Computed values

At the PET-OMat-S (machine-learned potential) level, S2 Te1 Zn3 (I4̄m2, #119) (uniaxial strain ∥ [001]: -1.5%, transverse dimensions constant) shows an energy relative to the unstrained structure of 1.249 meV atom⁻¹ and a stress along the uniaxial loading direction (positive for tension) of -1.148 GPa.
According to r2SCAN meta-GGA, KLiO (Cmce) (+2.25% shear strain between [100] and [010]) has an energy relative to the unstrained structure of 0.060 meV atom⁻¹ and a shear component of the stress tensor of 0.085 GPa.
According to PET-OMat-S (machine-learned potential), wurtzite CdSe (-1.5% (0001) biaxial strain, out-of-plane dimension fixed) has an energy relative to the unstrained structure of 4.561 meV atom⁻¹ and a mean in-plane normal stress in the tension-positive convention of -1.671 GPa.
At the rVV10 level, Ga5Al3TeSe7 (P3m1) (-2.25% biaxial strain in the (0001) plane) shows an energy relative to the unstrained structure of 8.874 meV atom⁻¹ and a mean in-plane normal stress in the tension-positive convention of -2.489 GPa.
At the DFT (PBEsol) level, ordered GaP₀.₂As₀.₆Sb₀.₂ (R3m, #160) ([112̄0] axis strained uniaxially by +0.75%) shows an energy relative to the unstrained structure of 0.242 meV atom⁻¹ and a stress along the uniaxial loading direction (positive for tension) of 0.622 GPa.
According to MEAM (force field), Mn (R3̄m, #166) (+2% (0001) biaxial strain, out-of-plane dimension fixed) has an energy relative to the unstrained structure of 9.072 meV atom⁻¹ and a mean in-plane normal stress in the tension-positive convention of 5.494 GPa.
At the MACE-MPA-0 (machine-learned potential) level, Ag10 Au1 Pt1 (Fmmm, #69) (+1.5% biaxial strain parallel to (100)) shows an energy relative to the unstrained structure of 3.772 meV atom⁻¹ and a mean in-plane normal stress in the tension-positive convention of 2.239 GPa.
At the SevenNet-l3i5 (machine-learned potential) level, Co2 Nb1 Si2 (I4/mmm, #139) (+1.6% biaxial strain parallel to (100)) shows an energy relative to the unstrained structure of 3.585 meV atom⁻¹ and a mean in-plane normal stress in the tension-positive convention of 2.767 GPa.
According to DFT (PBEsol), ordered NaMg₀.₅Hg₀.₅F₃ (R3, #146) ([11̄00] axis strained uniaxially by -0.5%) has an energy relative to the unstrained structure of 0.059 meV atom⁻¹ and a stress along the uniaxial loading direction (positive for tension) of -0.283 GPa.
At the MACE-MPA-0 (machine-learned potential) level, Ni3 O6 Pt1 (R3, #146) (+2% biaxial strain parallel to (0001)) shows an energy relative to the unstrained structure of 5.859 meV atom⁻¹ and a mean in-plane normal stress in the tension-positive convention of 4.560 GPa.
According to PET-MAD-S 1.6 (machine-learned potential), ordered Sn₀.₁₂₅Si₀.₈₇₅ (P4̄m2, #115) (-1% biaxial strain parallel to (001)) has an energy relative to the unstrained structure of 1.849 meV atom⁻¹ and a mean in-plane normal stress in the tension-positive convention of -1.378 GPa.
At the DFT (PBEsol) level, Ba1 N2 Si1 (I4̄2d, #122) (+0.8% biaxial strain parallel to (110)) shows an energy relative to the unstrained structure of 0.793 meV atom⁻¹ and a mean in-plane normal stress in the tension-positive convention of 1.107 GPa.
At the PET-OMAD-S (machine-learned potential) level, alpha-PbO2-type GeO₂ (+3.6% [001]/[010] shear strain) shows an energy relative to the unstrained structure of 4.621 meV atom⁻¹ and a shear component of the stress tensor of 4.462 GPa.
According to HSE06 hybrid DFT, ordered CdSn₀.₅Si₀.₅As₂ (I4̄2m, #121) ([100] axis strained uniaxially by +3.6%) has an energy relative to the unstrained structure of 5.445 meV atom⁻¹ and a stress along the uniaxial loading direction (positive for tension) of 1.934 GPa.
According to DFT-LDA, Cd1 F4 In2 (I4/mmm, #139) (+2.4% biaxial strain parallel to (001)) has an energy relative to the unstrained structure of 6.489 meV atom⁻¹ and a mean in-plane normal stress in the tension-positive convention of 2.678 GPa.
According to PET-OMat-S (machine-learned potential), ordered AgInSe₁.₅S₀.₅ (Pm, #6) ([010] axis strained uniaxially by +2%) has an energy relative to the unstrained structure of 1.284 meV atom⁻¹ and a stress along the uniaxial loading direction (positive for tension) of 0.743 GPa.
According to MACE-MPA-0+D3(BJ) (machine-learned potential), Ag1 C1 N1 O1 (Cmcm, #63) (-0.8% biaxial strain parallel to (010)) has an energy relative to the unstrained structure of 0.201 meV atom⁻¹ and a mean in-plane normal stress in the tension-positive convention of -0.268 GPa.
At the SCAN+rVV10 level, tetragonal HfO₂ (+1.2% biaxial strain parallel to (100)) shows an energy relative to the unstrained structure of 2.689 meV atom⁻¹ and a mean in-plane normal stress in the tension-positive convention of 3.403 GPa.
According to r2SCAN meta-GGA, alpha-SnS (Pnma, #62) ([010] axis strained uniaxially by -1.5%) has an energy relative to the unstrained structure of 0.852 meV atom⁻¹ and a stress along the uniaxial loading direction (positive for tension) of -0.702 GPa.
According to EAM (force field), L12 Ni₃Al (-0.8% biaxial strain parallel to (001)) has an energy relative to the unstrained structure of 0.772 meV atom⁻¹ and a mean in-plane normal stress in the tension-positive convention of -1.395 GPa.
According to DFT-LDA, ordered Ge₀.₁₂₅Si₀.₈₇₅ (I4̄2m, #121) (+1% biaxial strain parallel to (001)) has an energy relative to the unstrained structure of 2.059 meV atom⁻¹ and a mean in-plane normal stress in the tension-positive convention of 1.642 GPa.
At the DFT (PBEsol) level, As1 Bi1 Ca2 K2 (P4mm, #99) (+1.5% biaxial strain parallel to (001)) shows an energy relative to the unstrained structure of 1.555 meV atom⁻¹ and a mean in-plane normal stress in the tension-positive convention of 0.452 GPa.
According to PET-OMAD-S (machine-learned potential), As2 Mo1 Ta1 (Imm2, #44) (+1% biaxial strain parallel to (100)) has an energy relative to the unstrained structure of 2.537 meV atom⁻¹ and a mean in-plane normal stress in the tension-positive convention of 2.357 GPa.
According to r2SCAN+D3(BJ), O2 Pd1 (P6₃mc, #186) (+1.5% biaxial strain parallel to (0001)) has an energy relative to the unstrained structure of 5.777 meV atom⁻¹ and a mean in-plane normal stress in the tension-positive convention of 5.535 GPa.
According to PET-MAD-S 1.6+D3(BJ) (machine-learned potential), Ba4 Ge3 O10 (I4/mmm, #139) ([110] axis strained uniaxially by +0.75%) has an energy relative to the unstrained structure of 0.575 meV atom⁻¹ and a stress along the uniaxial loading direction (positive for tension) of 1.905 GPa.
At the GFN1-xTB (tight binding) level, Pd7 Ti1 (I4/mmm, #139) (-1.2% biaxial strain parallel to (100)) shows an energy relative to the unstrained structure of 1.748 meV atom⁻¹ and a mean in-plane normal stress in the tension-positive convention of -1.540 GPa.
According to r2SCAN meta-GGA, Au1 Cs1 Mg1 Te2 (Cmme, #67) (+3% biaxial strain parallel to (010)) has an energy relative to the unstrained structure of 5.306 meV atom⁻¹ and a mean in-plane normal stress in the tension-positive convention of 0.749 GPa.
At the PET-OMat-S+D3(BJ) (machine-learned potential) level, Li3 Nb1 O4 (I4/mmm, #139) (+0.75% biaxial strain parallel to (110)) shows an energy relative to the unstrained structure of 0.755 meV atom⁻¹ and a mean in-plane normal stress in the tension-positive convention of 1.833 GPa.
According to r2SCAN meta-GGA, Br1 Cl2 Cu2 Hg1 I1 (P1, #1) (+1.6% biaxial strain parallel to (001)) has an energy relative to the unstrained structure of 0.836 meV atom⁻¹ and a mean in-plane normal stress in the tension-positive convention of 0.299 GPa.
At the rVV10 level, beta-SeO₂ (Pmc2₁, #26) (+1.6% biaxial strain parallel to (001)) shows an energy relative to the unstrained structure of 1.570 meV atom⁻¹ and a mean in-plane normal stress in the tension-positive convention of 1.060 GPa.
At the r2SCAN-L level, Ba2 La1 O6 Ta1 (R3̄, #148) (uniaxial strain ∥ [11̄00]: +2.4%, transverse dimensions constant) (remark: doubtful: a reported test of magnetic order or of stability may not show what is said of it) shows an energy relative to the unstrained structure of 4.705 meV atom⁻¹.
According to PET-MAD-S 1.6 (machine-learned potential), CdZnSeTe (Pmm2) (+2% biaxial strain in the (001) plane) has an energy relative to the unstrained structure of 3.703 meV atom⁻¹ and a mean in-plane normal stress in the tension-positive convention of 1.029 GPa.